Simulation summary

GaN:Zn (P63mc, [Zn] = 1.2×10²¹ cm⁻³, 2.78% of Ga sites), neutral dopants in a periodic supercell, undoped r2SCAN lattice parameters, without SOC by HSE06 on r2SCAN geometries (remark: not checked against measurements; unreliable, as the coarse k-mesh may polarize the carriers falsely; its carriers are neither clearly free nor bound) → spin splitting of the conduction band edge (minority minus majority) 0.014 eV
monoclinic ZrO2 (space group P2_1/c), Ni at the Zr position, charge +2, spin 1, about C1 symmetry, nucleus: Zr with 7 O at 2.03 to 2.38 Å, 2.38 Å from the atom with the most spin by HSE (remark: hardly checked against measurements for such a metal; a lower, rearranged state exists; the isotropic part is numerically unsure by about 3 MHz; the isotropic part lacks core polarization) → principal ⁹¹Zr hyperfine value (smallest in size) 7.65 MHz, principal ⁹¹Zr hyperfine value (middle in size) 8.67 MHz, principal ⁹¹Zr hyperfine value (largest in size) 9.23 MHz
Ge adsorbed on free-standing single-layer h-BN by rev-vdW-DF2 → most stable charge with Fermi level in mid gap 0.00 e
(100)-oriented orthorhombic Hf0.5Zr0.5O2 on amorphous SiO2, O atom (bonded to 1 Si at 1.64 Å, 1 Zr at 2.18 Å and 1 Hf at 2.35 Å; 3.9 Å from the defect's centre; 0.3 Å into the orthorhombic Hf0.5Zr0.5O2 from the interface) at an O vacancy with added 2 H (charge -2; 0.1 Å into the amorphous SiO2 from the interface) in a stack by HSE06 ΔSCF (remark: atoms' shifts narrowly missed their lab check; one small model of the interface; the alloy is an ordered stand-in) → core-level O 1s binding-energy shift (relative to the same atom without the defect) -0.47 eV
β-Si3N4(0001) surface bearing 6.0 OH and 6.0 NH per nm², with 1.3 HCl per nm² adsorbed, 1.50 nm² surface cell by r2SCAN+rVV10 (remark: a rebuilt layer, which a real surface needn't reach; from a provisional projection; the starting surface has a lower form) → mean ICOHP of the intact back bonds to N before the modification (surface Si bonded to 1 Cl of the added atoms) -8.43 eV, mean ICOHP of the intact back bonds to N after the modification (surface Si bonded to 1 Cl of the added atoms) -8.23 eV
W2C (space group P-31m), diffusion of interstitial F, along the fastest axis, parallel to the (001) plane, HF and H2 partial pressures of 1 bar each, dilute-solution approximation, compound formation neglected by PBEsol + harmonic transition-state theory on rescaled r2SCAN geometries and vibrations (remark: not checked against measurements; reaching this path from the most stable site may cost more) → log10 of the permeability in atoms/(m s) (100 °C) -39.2, log10 of the permeability in atoms/(m s) (400 °C) -13.9, log10 of the permeability in atoms/(m s) (800 °C) -2.0
gas-phase dissociation Zr(NMe2)(OH)⁺ → Zr(OH) + NMe2⁺ (rearranged) by ωB97M-V//ωB97X-D3(BJ) (remark: not checked against measurements) → dissociation energy at 0 K 3.77 eV
HfZrO4 (space group Pc), Al on Hf's site next to Si on Hf's site, polar orthorhombic phase, Hf and Zr in alternate (001) planes, charge 0, spin 1/2, about C1 symmetry, nucleus: Al with 6 O at 1.83 to 2.08 Å, part of the defect, 1.83 Å from the atom with the most spin by HSE (remark: a lower, rearranged state exists; the isotropic part lacks core polarization) → isotropic ²⁷Al hyperfine coupling a -29.9 MHz, axial ²⁷Al hyperfine coupling b (A∥ = a + 2b) 1.41 MHz
diamond cubic Si, Al-vacancy complex, most favourable atomic arrangement for each defect charge by HSE (remark: it may have changed its form) → transition level above the valence band top at a hydrostatic volume change of -1.5% (+1/0) 0.189 eV, transition level above the valence band top at a hydrostatic volume change of +1.5% (+1/0) 0.292 eV, transition level above the valence band top at -2% biaxial strain in the (001) plane in the most favourable orientation (+1/0) 0.011 eV, transition level above the valence band top at +2% biaxial strain in the (001) plane in the most favourable orientation (+1/0) 0.097 eV, transition level above the valence band top at -1% strain under uniaxial stress along [110] in the most favourable orientation (+1/0) 0.102 eV
NbB2 (space group P6/mmm), diffusion of interstitial Ga by r²SCAN (remark: not checked against measurements; the ideal crystal is unstable in this method) → migration barrier (in all three dimensions) 3.93 eV, solution energy at the highest saddle (against bulk Ga) 12.14 eV, energy of the true interstitial above the lowest form, where it takes a host atom's site 3.61 eV, migration barrier as a true interstitial, never resting on a host atom's site 0.32 eV
arsenic vacancy with F added, close to the interface between Al2O3 and Ga-terminated GaAs(001), distance into GaAs from interface 1: 1.7 Å (upper cation-terminated (001) face of GaAs, Al2O3 overlayer) by HSE (remark: one site in one model; the defect moves or rebonds away from this site; includes a wider rearrangement of the stack; a lower state of another sort isn't counted; not checked against measurements) → binding energy (positive if bound) relative to interstitial F 8.4 Å into the GaAs (Fermi level at the VBM of GaAs) 2.36 eV
pristine NiSi(010) in the Pnma setting with b as the smallest lattice parameter, surface Ni atom (bonded to 4 Si, and to S of the adsorbate; 0.2 Å above the adsorbate-free surface's top heavy atom) beside intact adsorbed SO2, surface coverage 0.89 nm⁻² by r2SCAN on r2SCAN+rVV10 geometries (remark: the thin slab distorts; the surface is metastable, as it has a lower form) → Bader charge of Ni (ground state) -0.34 e, Bader charge of Ni (with the core hole, counting its charge) 0.01 e
acetylacetone (enol) adsorbed on bare amorphous HfO2, coverage 0.84 × 10¹⁴ cm⁻², molecular state by rev-vdW-DF2//r2SCAN+rVV10 (remark: not checked against measurements; one small patch, and a learned potential made the glass; at best metastable, as a reacted form is lower in r2SCAN+rVV10) → adsorption energy (negative if bound) -1.97 eV
amorphous Ga-Zn oxide (Ga:Zn = 5:1), Ga atom (bonded to 4 O; 2.93 Å from the defect) at an O vacancy (charge +2; the missing O was bonded to 2 Ga and 1 Zn; nearest metals Zn at 2.2 Å, Ga at 2.4 Å, Ga at 2.9 Å, Zn at 3.3 Å and Ga at 3.3 Å) by LAK on r2SCAN geometries (remark: such values missed their lab check; a learned potential made the glass; includes a lasting rearrangement of the glass) → quadrupole coupling C_Q of ⁷¹Ga 26.0 MHz
amorphous In-Ga oxide (In:Ga = 1:1), In atom (bonded to 5 O; 3.74 Å from the defect) at an O vacancy (charge +2; the missing O was bonded to 2 In and 1 Ga; nearest metals In at 2.3 Å, In at 2.4 Å, Ga at 3.3 Å, In at 3.4 Å and In at 3.6 Å) by LAK on r2SCAN geometries (remark: such values missed their lab check, which had only other elements; a learned potential made the glass) → quadrupole coupling C_Q of ¹¹⁵In 131 MHz
SnSSe (Se-Sn-S from the bottom) on HfSe2 bilayer sliding from AbC AbC to AbC BcA stacking, stacking order: bottom → top, anions: uppercase, in-plane lattices: strained to match by DFT-LDA (remark: not checked against measurements) → peak interlayer shear stress (out of AbC AbC stacking) 472 MPa
Pd substituted at the Ni position in non-crystalline Ni55W45, site-averaged by RPBE on r2SCAN geometries (remark: not checked against measurements; a learned potential made the glass; only 2 sites gave a value; sites were chosen for an easy hop of the host's atom) → binding energy to a neighbouring Ni vacancy (positive if they attract) 0.01 eV
the aqueous cleavage of the Hf-O bond of Hf(OH)F2-OHf(OH)3 (a cluster model of HfO2) by HCl, 3 further explicit waters, etchant at 1 mol/L, its parts already together, a path on which the metal first binds the new group by LC-ωPBE-D3(BJ)/SMD//B3LYP-D4 (remark: this method missed its lab check; the metal has fewer neighbors than in many solids, so may react far more easily than its film; the metal may hold too few waters; ωB97M-V's barriers on metals are below measured ones; forms with a further bridge, which can be much lower, were left out) → Gibbs energy barrier at 25 °C (largest rise from the reactants or any minimum reached first) 68.1 kJ/mol, log10 of the Eyring rate per bond in s⁻¹ (25 °C, 1 mol/L of preassociated etchant) 0.9
amorphous phase of In-Ga-Zn-O with 2:3:1 cation stoichiometry, Zn atom (with a share of the trapped electrons; neighbours O at 1.92, 1.93 and 1.98 Å; nearest metal Ga at 2.32 Å; 4.32 Å from the defect) at interstitial H (charge -1; as a hydroxyl; nearest metals In at 2.6 Å, Ga at 2.8 Å, In at 2.9 Å, Ga at 3.0 Å and In at 3.1 Å) by LAK on r2SCAN geometries (remark: such values missed their lab check; a learned potential made the glass; metals trap two of the electrons, and in HSE06 such forms are almost never as stable as charge +1; includes a lasting rearrangement of the glass; the sign means little, as η is near 1) → quadrupole coupling C_Q of ⁶⁷Zn 9.2 MHz, field-gradient asymmetry η 0.94
wurtzite AlN (space group P6_3mc), Y at the Al position complexed with Ti at the Al position, most favourable atomic arrangement for each defect charge by DD-r2SCAN (remark: not checked against measurements) → lowest principal value of the elastic dipole (positive if it expands the crystal) (charge 0) 14.2 eV, middle principal value of the elastic dipole (positive if it expands the crystal) (charge 0) 27.9 eV, highest principal value of the elastic dipole (positive if it expands the crystal) (charge 0) 29.6 eV
DB_Si (Si2O back-bond configuration) with added S near the HfO2/Si(001) interface, at a depth of 0.5 Å in Si, measured from interface 1 between its upper (001) face and HfO2 by HISS (remark: one site in one model; the site was built around H, so may be tight; a lower structure may be missing; the passivant also bonds to other atoms; not checked against measurements) → binding energy (positive if bound) relative to a free S atom (charge 0 before and after) 3.73 eV, binding energy (positive if bound) relative to a free S atom (charge -1 before and after) 4.78 eV, binding energy (positive if bound) relative to a free S atom (Fermi level at mid-gap of Si) 4.12 eV, binding energy (positive if bound) relative to a free S atom (Fermi level at the CBM of Si) 4.78 eV
amorphous Ta2O5 bearing 4.7 OH groups per square nanometer, C atom (in C8H19N2Ta; bonded to 2 H, N and C; C-N 1.46 Å, C-C 1.52 Å) of the adsorbed product of the step O-H* + O-Ta(NtBu)(NEt2)2* → (O)2Ta(NtBu)(NEt2)* + HNEt2 (earlier: Ta(NtBu)(NEt2)3 binds at O-H and loses NEt2 as HNEt2), surface coverage 0.79 nm⁻² by r2SCAN on r2SCAN+rVV10 geometries (remark: one small patch, and a learned potential made the glass; the surface is metastable, as it has a lower form; the product may have lower forms) → Bader charge of C (ground state) 0.39 e, Bader charge of C (with the core hole, counting its charge) -0.71 e, adsorbate's gain of Bader electrons with the core hole (which overstates the charge transfer) 0.14
hydrogen-free a-SiOC containing 9 at.% carbon (Si42C10O64 cell), reaction Si-C + H2S → Si-SH + H-C of one molecule with one Si-C bond, at a representative 1.93 Å Si–C bond, with the attacked Si coordinated by 2 O and 2 C, and the leaving C by 4 Si at 108°, 111° and 127° to that bond by PBE0-D3(BJ) on r2SCAN+rVV10 geometries (remark: the same calculation in r2SCAN+rVV10 missed its lab check on reaction energies; the glass is a bond-switching model) → reaction energy (from the free gas and the empty glass, negative if favourable) 0.45 eV
4H-SiC (space group P63mc), N on C's site next to a vacancy of C, on the hexagonal site of C and the quasi-cubic site of C, net spin 0 μB at charge +1 and 1 μB at charge 0, in a metastable form at charge 0 by HISS → mass-weighted displacement ΔQ between the charge states (+1/0) 2.59 amu^½ Å, largest displacement of an atom between the charge states (+1/0) 0.32 Å
hydroxylated α-Al2O3(1-102) with terminal and bridging OH densities of 4.1 and 4.1 nm⁻² respectively, ordered monolayer of the aminosilane C8H21NSi (O-H* + R-SiMe2(NMe2) → O-SiMe2R* + HNMe2, R = butyl), 2.74 × 10¹⁴ molecules/cm², 2 per cell by optB88-vdW on rev-vdW-DF2 geometries (remark: not checked against measurements) → reaction energy per molecule (from the uncoated surface and the gas, negative if favourable) -1.31 eV
an extra Bi atom in amorphous ZrB2, relaxed from the largest voids, mean over sites by RPBE on r2SCAN geometries (remark: not checked against measurements; a learned potential made the glass) → solution energy (against bulk Bi) 3.06 eV
hydroxylated α-cristobalite SiO2(101) (single silanols, 4.9 OH/nm²), band of the Si-O stretch of OH bonded to Si (mixed with the motion of the slab's own bonds; the higher in wavenumber of 2 such; 2 modes per cell) at the reacting site before the step O-HfCl3* + MeNH2 → O-HfCl2(NHMe)* + HCl (earlier: HfCl4 binds at O-H and loses Cl as HCl), cell area 1.6 nm² by r2SCAN+rVV10 → mean length of the stretching bonds 1.615 Å, Cartesian force constant between the bond's two atoms (along the bond) 28.7 eV/Å², share of the named motion in the band 70 %
rutile GeO2 (space group P42/mnm), C on O's site, charge -1, 1 unpaired electron, no free-carrier scattering, 1e20 defects/cm³ by r2SCAN + T-matrix and Boltzmann transport (remark: this method missed its lab check on dopants that give free carriers; the defect's scattering is probably a little low; leaves out scattering by the defect's spin or reorientation) → mean phonon-defect scattering rate from the force-constant change alone (1.5 THz) 0.092 ns⁻¹, mean phonon-defect scattering rate from the force-constant change alone (2 THz) 0.27 ns⁻¹, mean phonon-defect scattering rate from the force-constant change alone (3 THz) 1.5 ns⁻¹, mean phonon-defect scattering rate from the force-constant change alone (4 THz) 10 ns⁻¹, mean phonon-defect scattering rate from the force-constant change alone (6 THz) 50 ns⁻¹, mean phonon-defect scattering rate from the force-constant change alone (8 THz) 33 ns⁻¹
iridium (100) surface, bare before adsorption, with 10.2 × 10¹⁴ N atoms/cm² adsorbed, 1.18 nm² surface cell by r2SCAN+rVV10 (remark: a rebuilt layer, which a real surface needn't reach) → mean Bader charge before the modification (surface Ir bonded to 2 N of the added atoms) -0.06 e, mean Bader charge after the modification (surface Ir bonded to 2 N of the added atoms) 0.51 e, mean length of the intact back bonds to Ir before the modification (surface Ir bonded to 2 N of the added atoms) 2.674 Å, mean length of the intact back bonds to Ir after the modification (surface Ir bonded to 2 N of the added atoms) 2.761 Å
N_O with added H near the a-Al2O3/a-InGaZnO4 interface, in the amorphous InGaZnO4, 6.5 Å away from interface 1 by TASK (remark: one site in one model; a metastable level in HSE06; the glass itself may hold the carrier; the passivant doesn't stay bonded at the defect; includes a wider rearrangement of the stack; an unsure charge correction; its depth differs with its charge; the same calculation in HSE06 missed its lab check) → transition level above valence band of amorphous InGaZnO4 (+6/+5) 1.60 eV, transition level above valence band of amorphous InGaZnO4 (+5/+4) 0.30 eV
reaction C2H2* → 2 CH* on Al-terminated D023-ZrAl3(110) by rev-vdW-DF2 (remark: not checked against measurements) → reaction energy (each species adsorbed separately) 0.13 eV
interstitial O near the interface of SiO2 with the ±c faces of 4H-SiC, 4.9 Å into the 4H-SiC from interface 2 (4H-SiC C face (000-1) against SiO2), q=+2 bonding 1 C + 2 Si, q=-2 bonding 3 Si by HSE (remark: one site in one model; this method missed its lab check) → effective correlation energy U (charge +1) 0.41 eV, effective correlation energy U (charge 0) 3.28 eV, effective correlation energy U (charge -1) -1.25 eV